Simulation summary

[DFT-PBE] ordered Zr0.6Ti0.4O2 (space group I4/mmm), at 4.5 GPa: calculated smallest direct gap = 1.484 eV